DFT results

According to PBE, carbon at the fluorine position ($\mathrm{C_{F}}$) in Li$_2$F (P$\bar{3}$m1) (on 1 of 9 sublattice sites) has a substitution energy of 8.00 eV.

At the r2SCAN+rVV10 level, iron at the nickel position ($\mathrm{Fe_{Ni}}$) (next to 1 Ge, 6 Ni and 6 Si) in ordered NiGe$_{0.25}$Si$_{0.75}$ (R3) (on 1 of 16 sublattice sites) (remark: doubtful: it includes the strain energy of another functional's geometry) shows a substitution energy of -0.13 eV.

According to PBE+D3(BJ), indium at the tungsten position ($\mathrm{In_{W}}$) (site 1 of 2) in MoW$_2$NbS$_8$ (P3m1) (on 1 of 6 sublattice sites) has a substitution energy of 4.63 eV.

At the rSCAN level, hafnium at the titanium position ($\mathrm{Hf_{Ti}}$) (site 2 of 2) in Ti$_2$LaKO$_6$ (Cm) (on 1 of 6 sublattice sites) (remark: doubtful: it includes the strain energy of another functional's geometry) shows a substitution energy of -1.22 eV.

At the LDA level, gallium at the germanium position ($\mathrm{Ga_{Ge}}$) in ordered Ge$_{0.5}$Si$_{0.5}$C (P$\bar{4}$m2) (on 1 of 8 sublattice sites) (remark: doubtful: it includes the strain energy of another functional's geometry) shows a substitution energy of 1.08 eV.

At the MACE-MPA-0 (machine-learned potential) level, zinc at the aluminum position ($\mathrm{Zn_{Al}}$) in AlSc$_2$N$_3$ (P$\bar{3}$m1) (on 1 of 4 sublattice sites) shows a substitution energy of 3.23 eV.

At the r2SCAN level, carbon at the nitrogen position ($\mathrm{C_{N}}$) in Al$_3$NP$_2$ (C222) (on 1 of 4 sublattice sites) (remark: doubtful: it includes the strain energy of another functional's geometry) shows a substitution energy of 2.91 eV.

According to r2SCAN, zirconium at the niobium position ($\mathrm{Zr_{Nb}}$) in NbTiB$_2$ (Amm2) (on 1 of 7 sublattice sites) has a substitution energy of 0.63 eV.